DFT results

r²SCAN+rVV10 run on C₈H₇F₃O₆PbS [P1̄, no. 2] finished: 6s-projected electron count per Pb site in the occupied bands = 1.9, centre of gravity of the occupied Pb 6s states with respect to the top of the valence band = -5.65 eV, 6p-projected electron count per Pb site in the occupied bands = 0.9, centre of gravity of the occupied Pb 6p states with respect to the top of the valence band = -4.05 eV, 1s-projected electron count per H site in the occupied bands = 0.6, centre of gravity of the occupied H 1s states with respect to the top of the valence band = -6.06 eV
r²SCAN+U run on Rb4NaPu3O12 [C2/m] finished: 4p-projected electron count per Rb site in the occupied bands = 5.9, centre of gravity of the occupied Rb 4p states with respect to the top of the valence band = -9.34 eV, 6d-projected electron count per Pu site in the occupied bands = 1.7, centre of gravity of the occupied Pu 6d states with respect to the top of the valence band = -3.62 eV, 5f-projected electron count per Pu site in the occupied bands = 4.8, centre of gravity of the occupied Pu 5f states with respect to the top of the valence band = -2.23 eV
r2SCAN meta-GGA run on Ti₅CaO₁₁ [Pnma, no. 62] finished: 3d-projected electron count per Ti site in the occupied bands = 1.9, centre of gravity of the occupied Ti 3d states with respect to the top of the valence band = -3.27 eV, 2p-projected electron count per O site in the occupied bands = 4.9, centre of gravity of the occupied O 2p states with respect to the top of the valence band = -2.42 eV
r2SCAN meta-GGA run on ZnSrOTe [Cmc2₁, no. 36] finished: 3d-projected electron count per Zn site in the occupied bands = 9.9, centre of gravity of the occupied Zn 3d states with respect to the top of the valence band = -6.13 eV, 2p-projected electron count per O site in the occupied bands = 5.4, centre of gravity of the occupied O 2p states with respect to the top of the valence band = -2.74 eV, 5s-projected electron count per Te site in the occupied bands = 1.9, centre of gravity of the occupied Te 5s states with respect to the top of the valence band = -10.31 eV
r²SCAN+U run on Li₄Co₃FeP₄O₁₆ [Pm, no. 6] finished: 3d-projected electron count per Co site in the occupied bands = 7.2, centre of gravity of the occupied Co 3d states with respect to the top of the valence band = -3.45 eV, 3d-projected electron count per Fe site in the occupied bands = 6.2, centre of gravity of the occupied Fe 3d states with respect to the top of the valence band = -3.18 eV, 3p-projected electron count per P site in the occupied bands = 1.1, centre of gravity of the occupied P 3p states with respect to the top of the valence band = -6.98 eV
r²SCAN+rVV10 run on NpCe₂Rb₃S₆ [C2/m, no. 12] finished: 5f-projected electron count per Np site in the occupied bands = 4.2, centre of gravity of the occupied Np 5f states with respect to the top of the valence band = -0.78 eV, 3p-projected electron count per S site in the occupied bands = 4.8, centre of gravity of the occupied S 3p states with respect to the top of the valence band = -3.14 eV
r²SCAN+rVV10 run on BiHgAs [Cmcm, no. 63] finished: 4s-projected electron count per As site in the occupied bands = 1.8, centre of gravity of the occupied As 4s states with respect to the Fermi energy = -10.71 eV, 4p-projected electron count per As site in the occupied bands = 3.7, centre of gravity of the occupied As 4p states with respect to the Fermi energy = -2.98 eV
r²SCAN+rVV10 run on Y₂CeCs₂S₆ [C2/m, no. 12] finished: 5p-projected electron count per Cs site in the occupied bands = 6.0, centre of gravity of the occupied Cs 5p states with respect to the top of the valence band = -7.47 eV, 5d-projected electron count per Ce site in the occupied bands = 2.1, 4f-projected electron count per Ce site in the occupied bands = 1.0, centre of gravity of the occupied Ce 4f states with respect to the top of the valence band = -0.45 eV, 4d-projected electron count per Y site in the occupied bands = 1.7